Sn6STe5 (P-3m1, No. 164), external pressure of 4 GPa
functional: PBEsol
remark: without LO-TO splitting
top optical phonon: 200 cm⁻¹